stannite Cu2CdSnSe4 (space group I-42m), Cr substituting for Sn, 1 in 4 | HSE06 hybrid DFT (remark: doubtful: it includes the strain energy of another functional's geometry) | substitution energy 0.61 eV
TaSiTe (space group P4/nmm, No. 129), Br<sub>Te</sub> defect, 1 out of 8 | TPSS (remark: doubtful: it includes the strain energy of another functional's geometry) | substitution energy 0.40 eV
Ba2Au3SnSb4 (space group C222), Ca substituting for Ba, 1 in 6 | AM05 (remark: doubtful: it includes the strain energy of another functional's geometry) | substitution energy 1.54 eV
HfSn3S2Se6 (space group Pm), Te substituting for S (next to 3 Sn), 1 in 8 | r2SCAN+D3(BJ) | substitution energy 0.74 eV
MgPt5As (space group P4/mmm), Si substituting for As, 1 in 4 | TPSS (remark: doubtful: it includes the strain energy of another functional's geometry) | substitution energy -1.17 eV
In<sub>3</sub>Ga<sub>2</sub>AlN<sub>6</sub> (space group R3, No. 146), Si<sub>Ga</sub> defect (site 1 of 2), 1 out of 4 | SevenNet-l3i5 (machine-learned potential) | substitution energy -0.84 eV
Mg3Zn5O8 (space group R3m), Sb substituting for Mg (site 3 of 3), 1 in 9 | DFT (PBEsol) | substitution energy 5.59 eV
U<sub>3</sub>H<sub>2</sub>O<sub>10</sub> (space group P-1, No. 2), N<sub>O</sub> defect (site 5 of 5), 1 out of 20 | r2SCAN meta-GGA | substitution energy 5.40 eV
Zr<sub>3</sub>Ir<sub>4</sub> (space group R-3, No. 148), Pt<sub>Ir</sub> defect (14-fold site), 1 out of 16 | DFT (PBEsol) | substitution energy -0.62 eV
W<sub>3</sub>MoS<sub>7</sub>Te (space group P3m1, No. 156), Bi<sub>Te</sub> defect, 1 out of 4 | PET-MAD-S 1.6+D3(BJ) (machine-learned potential) | substitution energy 0.78 eV
Cd<sub>2</sub>Hg<sub>2</sub>SSe<sub>3</sub> (space group R3m, No. 160), Te<sub>Se</sub> defect (next to 3 Cd and 1 Hg), 1 out of 12 | PBEsol+D3(BJ) (remark: doubtful: it includes the strain energy of another functional's geometry) | substitution energy 0.47 eV
Hf<sub>3</sub>WAl<sub>8</sub> (space group R3m, No. 160), Pb<sub>Al</sub> defect (site 2 of 4), 1 out of 32 | PET-MAD-S 1.6 (machine-learned potential) | substitution energy 2.79 eV
K<sub>2</sub>B<sub>2</sub>S<sub>7</sub> (space group P-1, No. 2), Ba<sub>K</sub> defect, 1 out of 8 | BLYP+D3(BJ) (remark: doubtful: it includes the strain energy of another functional's geometry) | substitution energy -1.29 eV
Fe<sub>2</sub>CoGe (space group F-43m, No. 216), Sc<sub>Fe</sub> defect (next to 4 Fe and 4 Ge), 1 out of 16 | DFT (PBEsol) | substitution energy 0.48 eV
La<sub>10</sub>Ge<sub>3</sub>As<sub>3</sub> (space group P-62m, No. 189), Si<sub>Ge</sub> defect, 1 out of 6 | r2SCAN meta-GGA | substitution energy 0.45 eV
W<sub>3</sub>MoS<sub>2</sub>Te<sub>6</sub> (space group Pmm2, No. 25), Sc<sub>W</sub> defect (site 3 of 3), 1 out of 6 | r2SCAN meta-GGA (remark: doubtful: it includes the strain energy of another functional's geometry) | substitution energy -1.04 eV
In<sub>4</sub>GaP<sub>3</sub>Sb<sub>2</sub> (space group F222, No. 22), Sn<sub>Sb</sub> defect, 1 out of 6 | r2SCAN+SOC (remark: doubtful: it includes the strain energy of another functional's geometry) | substitution energy 0.89 eV
Cs<sub>2</sub>Li<sub>4</sub>AsSb (space group Pmm2, No. 25), Pt<sub>Li</sub> defect (next to 1 As, 3 Li and 2 Sb), 1 out of 16 | r2SCAN meta-GGA | substitution energy 1.03 eV
CuRh2O4 (space group Fd-3m), Se substituting for O, 1 in 16 | r2SCAN meta-GGA | substitution energy 2.01 eV
antifluorite magnesium methanide, Sn<sub>Mg</sub> defect, 1 out of 32 | DFT-LDA (remark: doubtful: it includes the strain energy of another functional's geometry) | substitution energy 3.00 eV
RbAgZnSe2 (space group C2/m), Cd substituting for Ag, 1 in 6 | HSE06 hybrid DFT (remark: doubtful: it includes the strain energy of another functional's geometry) | substitution energy 1.10 eV
PdCuAl2 (space group Fm-3m), Co substituting for Pd, 1 in 8 | r2SCAN meta-GGA | substitution energy 0.90 eV
LaAuS<sub>2</sub> (space group Pc, No. 7), Te<sub>S</sub> defect (next to 2 Au), 1 out of 16 | vdW-DF (remark: doubtful: it includes the strain energy of another functional's geometry) | substitution energy 1.14 eV
Al<sub>2</sub>SSe<sub>2</sub> (space group I4<sub>1</sub>md, No. 109), As<sub>S</sub> defect, 1 out of 6 | optPBE-vdW | substitution energy 2.41 eV
La<sub>5</sub>Pd<sub>2</sub>Al (space group Fmmm, No. 69), Pb<sub>Al</sub> defect, 1 out of 4 | r2SCAN meta-GGA | substitution energy -1.12 eV
MoNi<sub>2</sub>Si<sub>3</sub> (space group R3m, No. 160), Ga<sub>Si</sub> defect (site 2 of 3), 1 out of 12 | r2SCAN meta-GGA | substitution energy -0.07 eV
Cr2Ti2WC5 (space group R-3m), Bi substituting for W, 1 in 4 | r2SCAN meta-GGA | substitution energy 7.92 eV
Ba<sub>4</sub>GeP (space group Fddd, No. 70), Si<sub>Ge</sub> defect, 1 out of 4 | mBEEF (remark: doubtful: it includes the strain energy of another functional's geometry) | substitution energy 0.40 eV
hafnium triselenide (space group P2<sub>1</sub>/m, No. 11), Cr<sub>Hf</sub> defect, 1 out of 8 | rVV10 | substitution energy 3.37 eV
SrBi<sub>2</sub>O<sub>4</sub> (space group C2/m, No. 12), Lu<sub>Sr</sub> defect, 1 out of 4 | rev-vdW-DF2 (remark: doubtful: it includes the strain energy of another functional's geometry) | substitution energy -0.65 eV
Hf<sub>4</sub>CuP (space group P4/mcc, No. 124), Pd<sub>Cu</sub> defect, 1 out of 4 | r2SCAN meta-GGA | substitution energy -1.00 eV
cesium fluoborate (space group Pnma, No. 62), K<sub>Cs</sub> defect, 1 out of 4 | r2SCAN+rVV10 | substitution energy 0.24 eV